First-principles data

Within DFT (PBEsol), PtCo₃Fe₂ (space group Cmmm) is found to have a magnetization M of 1.81 μB per atom.

Ni₃Fe₂ (space group I4/mmm) was studied in DFT (PBEsol), where its magnetization M equals 1.52 μB per atom. As measured, Fe0.4Ni0.6 (alloy, Fm-3m) has a saturation moment per atom of 1.45 μB.

Within DFT (PBEsol), B2 ZrCu (remark: doubtful) is found to have a magnetization M of 0.11 μB per atom.

Ni₂Rb₂CsF₉ (space group P6₃/mmc) was studied in r2SCAN meta-GGA, where its magnetization M equals 0.14 μB per atom.

MnTlCs₂F₆ (space group Fm3̄m) was studied in vdW-DF-C09, where its magnetization M equals 0.40 μB per atom.

Within DFT (PBE), FeRuBi₂O₆ (space group R3) (+1.2% biaxial strain parallel to (0001)) (remark: not the ground state; doubtful) is found to have a magnetization M of 0.39 μB per atom.

Within r2SCAN meta-GGA, Ni₃Pt₃CoMn (space group P4̄m2) (-1.5% biaxial strain parallel to (001)) is found to have a magnetization M of 0.18 μB per atom.

Within DFT-LDA, Ag₃Co₃Fe₂ (space group P4mm) is found to have a magnetization M of 1.27 μB per atom.